ThOs2Ge2 [I4/mmm], (103) surface; DFT-r2SCAN; WF: 4.42 eV
ScPd2B [P6222], (10-10) surface; DFT-r2SCAN; surface energy σ: 1.79 J m-2
DyFeAl4 [P21/m]; DFT-r2SCAN; formation energy per atom: -0.34 eV atom⁻¹
Hf3Ti2Ga3 [P63/mcm]; DFT-r2SCAN (remark: the magnetic order is undecided); maximum local moment m_max: 0.56 μ_B; magnetisation μ0M: 0.13 T; absolute DOS spin polarization at EF: 33 %; energy advantage of parallel spin alignment over the best alternative arrangement: 1 meV per magnetic atom